First-principles data

Hf₃TiO₈ (#166) was studied in GGA-PBEsol, where its orientationally averaged effective hole mass (harmonic average) equals 0.730 m0.